We ran PBEsol on tetragonal Al3GaIn4As8 (P-4m2) and found that its directionally averaged hole effective mass (harmonic mean) is 0.082 mₑ, its arithmetic mean of the Voigt and Reuss shear moduli is 32.50 GPa, its aggregate Young's modulus Y (VRH) is 83.25 GPa, its C11 is 114.0 GPa and its C12 is 27.95 GPa.